Simulation summary

first transition state in the aqueous cleavage of the Ga-O bond of Ga(OH)2(H2O)-OZn(OH)(H2O)2 (a cluster model of an oxide of In, Ga, Zn or Sn, such as IGZO or ITO) by HF2⁻, 3 further explicit waters, etchant at 1 mol/L, a path on which the metal first binds the new group; at this point: Ga-F forms by ωB97M-V/SMD//B3LYP-D4 -> Ga–O(leaving group) Wiberg bond index 0.54, IAO net charge q(Ga) of the central atom 1.31 e, partial charge on the leaving oxygen from intrinsic atomic orbital analysis -0.96 e, Wiberg bond index of the forming Ga–F bond 0.14